crystal & symmetry & system & functional & result \\
\hline
HfZrO4 & P-1 & Pt on Hf's site, an ordered alloy & r2SCAN meta-GGA & shortest Pt–O bond length, q = +2 1.93 Å; off-center distance of the Pt dopant, charge state +2 0.08 Å; shortest Pt–O bond length, q = -2 1.97 Å; off-center distance of the Pt dopant, charge state -2 0.83 Å; shortest Pt–O bond length, q = -4 1.93 Å; off-center distance of the Pt dopant, charge state -4 1.41 Å \\
ferroelectric LiTaO3 & R3c & Pt on Ta's site & DD-RSH-CAM & shortest Pt–O bond length, q = -3 2.01 Å; off-center distance of the Pt dopant, charge state -3 0.08 Å \\
Aurivillius-phase SrBi2Ta2O9 & Cmc21 & Pt on Ta's site & r2SCAN meta-GGA & shortest Pt–O bond length, q = 0 1.93 Å; off-center distance of the Pt dopant, charge state 0 0.10 Å; shortest Pt–O bond length, q = -1 1.99 Å; off-center distance of the Pt dopant, charge state -1 0.10 Å; shortest Pt–O bond length, q = -3 2.00 Å; off-center distance of the Pt dopant, charge state -3 0.05 Å \\
WO3 & P21/c & interstitial Pt & r2SCAN meta-GGA & shortest Pt–O bond length, q = +6 1.95 Å; shortest Pt–O bond length, q = +5 1.97 Å; shortest Pt–O bond length, q = +4 1.99 Å; shortest Pt–O bond length, q = +2 1.98 Å \\